Calculated properties

| Formula | Case | Method | Remark | IP [eV] |
|---|---|---|---|---|
| Sn2Ge2SeTe3 | sheet, +0.8% biaxial strain in its plane | HSE03 | doubtful | 4.17 |